Simulation summary

Calculations on orthorhombic LuAlTa2O8 (Cmmm) (using the ScAlTa2O8 cell parameters) with HSE06 yield a calculated smallest direct gap of 4.117 eV.